{"compound": "Th2NSbO", "space_group": "I-4m2, no. 119", "method": "sX-LDA", "calculated band gap [eV]": 0.70}